Calculations on Cl2 adsorbed on TiN(111) with a full monolayer of O at the next N lattice sites and 1/3 ML H bonded to the O (coverage 1.08 per nm², reacted: split into 2 × Cl (on Ti), 1 Cl-Cl bond opened) with r2SCAN+rVV10 (remark: not checked against measurements; an idealized termination; other products may be lower) yield a reactive chemisorption energy, gas-phase reference (negative = exothermic) of -3.96 eV.

Calculations on AlCl3 precursor or reactant on an unpassivated monoclinic HfO2(001) surface (coverage 0.95 per nm², reacted: split into AlCl2 (on Hf and O) and Cl (on Hf), 1 Al-Cl bond opened) with RPBE-D3//r2SCAN+rVV10 (remark: not checked against measurements; counts from the monomer, though the vapour can be largely dimers; the surface is metastable, as it has a lower form; other products may be lower) yield a reactive chemisorption energy, gas-phase reference (negative = exothermic) of -3.94 eV.

Calculations on HCOOH on an a-SiO2 slab with surface densities of 2.1 trimethylsiloxy and 2.1 OH per nm² (coverage 0.69 per nm², reacted: C2H5O2 (with CH3 from the surface, on Si)) with ωB97M-V//r2SCAN+rVV10 (remark: not checked against measurements; one small patch, and a learned potential made the glass; the surface is metastable, as it has a lower form; other products may be lower) yield a reactive chemisorption energy, gas-phase reference (negative = exothermic) of -1.34 eV.

With rev-vdW-DF2, we obtain for ClF3 adsorbed on bare Ir(111) (coverage 0.98 per nm², reacted: split into Cl (on Ir) and 3 × F (on Ir), 3 Cl-F bonds opened) (remark: the same calculation in r2SCAN+rVV10 missed its lab check) a reactive chemisorption energy, gas-phase reference (negative = exothermic) of -6.78 eV.

Calculations on ZnEt2 adsorbed on amorphous Al2O3 with 7.2 F per nm² (coverage 0.45 per nm², reacted: split into ZnC2H5 (on O) and C2H5 (on Al), 1 Zn-C bond opened) with ωB97M-V//r2SCAN+rVV10 (remark: not checked against measurements; one small patch, and a learned potential made the glass; the surface is metastable, as it has a lower form; other products may be lower) yield a reactive chemisorption energy, gas-phase reference (negative = exothermic) of -1.72 eV.

Calculations on hydroxylated rutile SnO2(110) with 4.7 terminal OH and 4.7 bridging OH per nm², with F2 adsorbed (coverage 0.78 per nm², reacted: split into OHF (with OH from the surface, unbound) and F (on Sn), 1 F-F bond opened) with HSE06-D3//r2SCAN+rVV10 (remark: not checked against measurements; depends on the slab's thickness; other products may be lower) yield a reactive chemisorption energy, gas-phase reference (negative = exothermic) of -1.97 eV.

With rev-vdW-DF2, we obtain for clean NiAl(110) with adsorbed PCl3 (coverage 1.08 per nm², reacted: split into P (on Al and Ni) and 3 × Cl (on Al and Ni), 3 P-Cl bonds opened) (remark: the same calculation in r2SCAN+rVV10 missed its lab check; other products may be lower) a reactive chemisorption energy, gas-phase reference (negative = exothermic) of -3.87 eV.

With RPBE-D3//r2SCAN+rVV10, we obtain for SiH3(NMe2) adsorbed on bare β-Si3N4(0001) (coverage 0.67 per nm², reacted: split into SiC2H8N (on N and Si) and H (on Si), 1 Si-H bond opened) (remark: not checked against measurements; the surface is metastable, as it has a lower form; other products may be lower) a reactive chemisorption energy, gas-phase reference (negative = exothermic) of -4.98 eV.

Calculations on TiCl4 on the clean bixbyite Y2O3(111) surface (coverage 0.52 per nm², reacted: split into TiCl3 (on O) and Cl (on Y), 1 Ti-Cl bond opened) with ωB97M-V//r2SCAN+rVV10 (remark: not checked against measurements; other products may be lower) yield a reactive chemisorption energy, gas-phase reference (negative = exothermic) of -4.09 eV.

With rev-vdW-DF2//r2SCAN+rVV10, we obtain for SiMe3Cl adsorbed on fluorinated wurtzite ZnO(10-10), with 11.9 F per nm² (coverage 0.75 per nm², reacted: split into SiC3H9 (on F) and Cl (on Zn), 1 Si-Cl bond opened) (remark: not checked against measurements; the surface is metastable, as it has a lower form; other products may be lower) a reactive chemisorption energy, gas-phase reference (negative = exothermic) of -1.26 eV.

Calculations on CoCp(CO)2 adsorbed on bare Ru(0001) (coverage 0.99 per nm², reacted: split into CoC6H5O (on Ru) and CO (on Ru), 1 Co-C bond opened) with rev-vdW-DF2 (remark: the same calculation in r2SCAN+rVV10 missed its lab check; other products may be lower) yield a reactive chemisorption energy, gas-phase reference (negative = exothermic) of -3.82 eV.

With r2SCAN+rVV10, we obtain for Si(OEt)4 adsorbed on bare rutile TiO2(110) (coverage 0.87 per nm², reacted: split into SiC6H15O3 (on O and Ti) and C2H5O (on Ti), 1 Si-O bond opened) (remark: not checked against measurements; depends on the slab's thickness; other products may be lower) a reactive chemisorption energy, gas-phase reference (negative = exothermic) of -2.82 eV.